Simulation summary

[GGA-PBE] Zr4CuHg3 (No. 139): formation energy = -0.1 eV per atom
[r²SCAN+U] Mn2CrF6 (No. 14): maximum local magnetic moment = 4.19 Bohr magnetons, saturation magnetization = 0.00 T, energy of the lowest non-ferromagnetic order relative to the ferromagnetic state = -11 meV per magnetic atom
[r²SCAN+U] K2Fe(CO3)2 (No. 12): formation energy = -1.8 eV per atom
[GGA-PBE] RbNaLi3Br5 (No. 4): total magnetic moment per atom = 0.0 μB per atom
[HSE06] PoTe2 (No. 164): theoretical smallest valence-to-conduction band separation at the same k-point = 0.71 eV
[GGA-PBE] Ba2CaReO6 (I4/m): formation energy = -2.5 eV per atom
[GGA-PBE] NaHF2 (No. 122): theoretical smallest valence-to-conduction band separation at the same k-point = 6.45 eV
[r²SCAN] TmAgSn (No. 189): density = 9.60 g cm⁻³, energy above the convex hull of competing phases = 20 meV per atom, total DOS at the Fermi energy = 0.13 per eV per atom
[r²SCAN+U] Rb2CoI4 (No. 11): total magnetic moment per atom = 0.0 μB per atom
[r²SCAN] KUOsO6 (No. 216): density = 7.18 g cm⁻³, cohesive energy Ec = 5.74 eV per atom
[GGA-PBE] PrNiSi2 (Cmcm) (remark: 4f moments left out): total magnetic moment per atom = 0.0 μB per atom
[rev-vdW-DF2] TlCuHg2O4 (No. 87): density = 8.92 g cm⁻³, energy above the convex hull of competing phases = 136 meV per atom